Calculated properties

When rhenium at the [1-10] tilt Σ11 (113) symmetric coincidence-site-lattice grain boundary in FCC Cu (1 solute atom per 0.85 nm²) is calculated with RPBE (remark: only its sign in r2SCAN was checked against measurements), the solute-induced change in the work of separation per solute atom in the Rice-Wang model, solute staying where cleavage leaves it (negative = embrittling) is 1.31 eV. We ran r2SCAN+rVV10 on the reaction C5H5* → C5H4* + H* (ligand's decomposition on a metal; following CpH → C5H5* + H) on unpassivated Al(111) surface (A = 1.10 nm² per surface cell) and found that its ZPE contribution to the activation energy is -0.24 eV and its ΔE_ZPE of the reaction is -0.17 eV. We ran r2SCAN+rVV10//rev-vdW-DF2 on the reaction CH2C(C)CH* → CH2CC* + CH* on Al-terminated RuAl(100) precovered with 1.9 tmm per nm² (1.07 nm² cell, tmm: trimethylenemethane) (remark: the same calculation in rev-vdW-DF2 missed its lab check on clean surfaces' barriers; the barrier may be far too high, as the path may not begin at the reactant's lowest pose) and found that its ETS(covered) − ETS(clean), both relative to the gas phase is -0.10 eV. When an O atom (bonded to 2 In and 2 Ga; to 1 In and 2 Ga without the defect; 3.20 Å from the defect) at interstitial H (charge +1; as a hydroxyl; nearest metals Zn at 2.4 Å, In at 2.7 Å, In at 2.8 Å, Zn at 2.9 Å and Ga at 3.2 Å) in a-In–Ga–Zn–O with cation ratio In:Ga:Zn = 1:4:1 is calculated with HSE06 on r2SCAN geometries (remark: such values missed their lab check; a learned potential made the glass), the ¹⁷O quadrupolar coupling constant C_Q is 2.65 MHz. We ran HSE06 hybrid DFT on the Ge-vacancy pair (Ge_C–V_C) in cubic carbon (C) (Fd-3m, #227) (charge -1, spin 1/2, about C2h symmetry, nucleus: Ge with 6 C at 2.00 to 2.02 Å, part of the defect, 2.02 Å from the atom with the most spin) and found that its nuclear quadrupole coupling constant CQ of ⁷³Ge is 20.9 MHz, its asymmetry parameter η is 0.63, its integrated spin magnetization in the atom's Voronoi volume is -0.009 electrons, its PAW-sphere s spin population of the atom is -0.015 electrons, its integrated p spin density inside the atomic PAW sphere is -0.042 electrons and its atomic d spin population ρd (PAW sphere) is 0.053 electrons. We ran HSE06 hybrid DFT on Bi at the La position (Bi_La) in hexagonal lanthanum(III) oxide (P-3m1, #164) (M_tot = 0 μ_B at q = +2, M_tot = 1 μ_B at q = +1) (remark: one charge is never the lowest (negative U); such energies were too low in their lab check) and found that its vertical emission energy for radiative capture of an electron by the defect in charge state +2 is 1.82 eV. When O_i in a-In-Zn-O (In:Zn = 1:5) (site that relaxes to a peroxide ion in charge state 0, with one O bonded to two In at 2.16 and 2.21 Å and the second O to two Zn at 1.97 and 2.00 Å, EF = E_CBM, μ referenced to ½O2) is calculated with DD-PBE0 (remark: a learned potential made the glass; not checked against measurements, and a related check on crystals missed; one site in one model; includes a lasting rearrangement of the glass), the formation energy in charge state -2 is -1.78 eV. We ran RPBE on the L12 Al3Sc(111) / 6 atomic planes of rock-salt TiN(001) / L12 Al3Sc(111) junction (listed from the bottom up, matched at 3:10:3 surface cells, strained by up to 2.3%, close-packed rows parallel, the two leads aligned) (remark: the same calculation in r2SCAN missed its lab check; an idealized interface) and found that its Wad at the lower Al3Sc/TiN interface is 0.83 J m⁻². When the etch step (*N)2(*NH)SiH + HCl(g) → (*N)2(*NH)SiCl + H2(g) (HCl replacing H) on β-Si3N4(0001) surface with 6.0 NH2 groups and 6.0 NH groups per nm² (simulation cell of 1.50 nm²) is calculated with rev-vdW-DF2//r2SCAN+rVV10 (remark: r2SCAN+rVV10 missed its lab check on barriers; a higher saddle may lie on the way; a proton is already shared or passed in the adsorbed state), the reaction barrier measured from the adsorbed initial state is 1.87 eV. When Ir on Ga's site in zinc-blende GaAs (F-43m) (charge +1, 1 unpaired electron, no free-carrier scattering, 1e20 defects/cm³) is calculated with r2SCAN + T-matrix and Boltzmann transport (remark: this method missed its lab check on dopants that give free carriers; the defect's scattering is probably a little low; leaves out scattering by the defect's spin or reorientation; rough, as its electronic state depends on the k-points), the κL (300 K, boundary MFP 20 nm) is 5.03 W/m-K, the κL (300 K, boundary MFP 100 nm) is 8.63 W/m-K and the κL (300 K, boundary MFP 1000 nm) is 12.0 W/m-K. We ran binary-encounter-Bethe (BEB) theory on G0W0 levels//ωB97X-D3(BJ) on gaseous AsH(OH) (name: hydrido(hydroxo)arsenic) (remark: not checked against measurements) and found that its total cross section for ionization by electron impact at 70 eV is 6.40 Å², its total cross section for ionization by electron impact at 100 eV is 6.15 Å², its total cross section for ionization by electron impact at 200 eV is 4.81 Å², its total cross section for ionization by electron impact at 500 eV is 2.80 Å² and its total cross section for ionization by electron impact at 1000 eV is 1.69 Å². When the removal of one surface atom as SiI2(g) on silicon (111) surface, initially bare with a (2×2) adatom and rest-atom structure, with 5.2 × 10¹⁴ I atoms/cm² adsorbed (surface area of 1.53 nm² per cell) is calculated with r2SCAN+rVV10 (remark: not checked against measurements; a rebuilt layer, which a real surface needn't reach; an upper bound), the energy of removal at the most favourable site found, using surface ligands where any are needed is 3.72 eV.